Crystal	Symmetry	System	Method	Remark	ω_max(Γ) [cm-1]
TiHf2Se6	C2/m	-	rVV10	without LO-TO splitting	246
Sn2HfTe6	R-3	at p = 2 GPa	r2SCAN+D3(BJ)	without LO-TO splitting	182
InCu5P	P4/mmm	-	PET-OMat-S (machine-learned potential)	without LO-TO splitting	302
AlInSc2N4	P3m1	-	DFT (PBEsol)	without LO-TO splitting	719